Simulation summary

| crystal | space group | method | remark | calculated min. direct gap [eV] |
|---|---|---|---|---|
| orthorhombic CsDy2CuS4 | Cmcm | HSE06 | 4f levels left out | 2.03 |